Simulation summary

Within PBEsol, Sn2FeRhSr2 (space group P-4m2) (remark: not the ground state) is found to have a volume of 25.3 Å³ per atom.
In5Ag2 (space group C2/m) (fixed Cu2In5 cell) was studied in OFR2, where its density of states within about 0.2 eV of the Fermi level equals 0.399 states/eV per atom.
Ni2Ir7 (space group P-31m) (fixed Co7Ni2 cell) was studied in r2SCAN, where its density of states within about 0.2 eV of the Fermi level equals 0.793 states/eV per atom, its shear modulus (Hill average) equals 395.2 GPa, its Young's modulus (Hill average) equals 1042 GPa, its elastic constant C11 equals 1648 GPa, its elastic constant C12 equals 733.8 GPa and its elastic constant C13 equals 572.0 GPa.
Within r2SCAN, Co6MoNb (space group P4/mmm) is found to have a net moment of 0.67 μB per atom.
Within PBEsol, MnNbTa (space group Imma) (FM) is found to have an energy of formation of -0.02 eV per atom.
Within B1WC, FeOCl (space group P2/c) (remark: doubtful) is found to have a calculated band gap of 2.23 eV. Measurements on FeOCl (Pmmn) find a band gap of 1.9 eV.
Within PBEsol, rock-salt TaC (space group Fm-3m) (biaxially strained by +1.6% in the (001) plane) is found to have a lowest optical phonon at the zone centre (negative if imaginary) of 508.2 cm⁻¹.
GeSiO4 (space group Fdd2) (uniaxial strain ε = +3% along [001]) was studied in MS0, where its hole mass (harmonic mean over directions) equals 2.279 m_e.
Within MACE-MPA-0 (machine-learned potential), Co3MoSi4 (space group R3) (biaxially strained by +1.5% in the (10-10) plane) is found to have a volume of 12.0 Å³ per atom.
Cu2BeGeS4 (space group C2) was studied in r2SCAN, where its onset of strong absorption (10 per μm) equals 2.000 eV, its reflectance at 589 nm equals 33.49 %, its refractive index at 589 nm equals 3.547, its extinction coefficient at 589 nm equals 0.811, its refractive index at 193 nm equals 2.325 and its extinction coefficient at 193 nm equals 1.238.
SnSeO (space group P3_1) (biaxially strained by -1% in the (0001) plane) was studied in MACE-MPA-0+D3(BJ) (machine-learned potential), where its energy relative to the unstrained cell equals 0.550 meV/atom and its mean in-plane stress, positive in tension equals -0.368 GPa.
Within PBEsol, Nb5Te4 (space group I4/m) (+2% uniaxial strain along [001]) (remark: doubtful) is found to have an energy relative to the unstrained cell of 2.647 meV/atom.
Within MACE-MPA-0 (machine-learned potential), AuPt3Si6 (space group R-3m) is found to have a bulk modulus of 128 GPa.
BiPu4N3 (space group Pm-3m) was studied in PBEsol, where its net moment equals 2.49 μB per atom.
Within PBEsol, In5N2Sb3 (space group Imm2) is found to have a volume of 23.0 Å³ per atom.
Within PBEsol, Ir5Ni3 (space group I-4m2) (-0.8% biaxial strain in the (001) plane) is found to have a volume of 12.7 Å³ per atom.